First-principles data

1. the aqueous cleavage of the Si-O bond of Si(OH)2F-OSiH3 (a cluster model of SiO2) by water, 2 further explicit waters, in pure water, associative path: DLPNO-CCSD(T)/CBS//B3LYP-D4 plus ωB97M-V/SMD solvation (remark: this method missed its lab check) maximum Gibbs energy rise from the reactants or any minimum to a later transition state at 25 °C 74.6 kJ mol⁻¹, log10 k (Eyring, per bond, k in s⁻¹, 25 °C, pure water) -0.3
2. Si-Ge bond breaking by HF$_2$⁻(aq) in SiGe modeled as a SiH$_2$(GeH$_3$)-GeH$_3$ cluster, 6 added explicit waters, c(etchant) = 1 mol/L, along the associative path: r2SCAN-D4/SMD//B3LYP-D4 (remark: this method missed its lab check; rough, as its top isn't a saddle; ωB97M-V's barriers for Ge and SiGe are far above those from measured etch rates) maximum Gibbs energy rise from the reactants or any minimum to a later transition state at 25 °C 90.2 kJ mol⁻¹, log10 of the per-bond transition state theory rate in s⁻¹ at 25 °C in 1 M etchant -3.0
3. the aqueous cleavage of the Si-Si bond of SiF3-SiH2OH (a cluster model of silicon) by water, 3 further explicit waters, in pure water, an alternative to the lowest path found, associative path: DLPNO-CCSD(T)/CBS//B3LYP-D4 plus ωB97M-V/SMD solvation (remark: this method missed its lab check) maximum Gibbs energy rise from the reactants or any minimum to a later transition state at 25 °C 100.4 kJ mol⁻¹
4. hydrolytic cleavage of the gallium–arsenic bond of the GaAs model compound Ga(OH)$_2$(H$_2$O)-AsH$_2$ by H2O in an aqueous medium, hydrolysis in pure water, 3 additional explicit water molecules: LC-ωPBE-D3(BJ)/SMD//B3LYP-D4 (remark: this method missed its lab check; the metal has fewer neighbors than in many solids, so may react far more easily than its film; the metal may hold too few waters; ωB97M-V's barriers on metals are below measured ones) maximum Gibbs energy rise from the reactants or any minimum to a later transition state at 25 °C 61.4 kJ mol⁻¹, log10 k (Eyring, per bond, k in s⁻¹, 25 °C, pure water) 2.0